| compound | symmetry | case | method | result |
|---|---|---|---|---|
| Co₈MoNb₂Ta | P3m1, no. 156 | - | PBEsol | wavenumber of the lowest-lying optical phonon at the Brillouin zone centre (negative if imaginary) 57.82 cm⁻¹ |
| AmOBr | - | freestanding sheet, biaxially strained in plane by +1.5% | LDA+U+SOC | calculated electronic band gap 2.02 eV |
| LiPt₈ | I4/mmm, no. 139 | - | MACE-MPA-0 (machine-learned potential) | ΔE_f -0.17 eV atom⁻¹ |
| Re4Fe2PtNi3 | P4mm | - | PET-OMat-S (machine-learned potential) | ΔE_f 0.14 eV atom⁻¹ |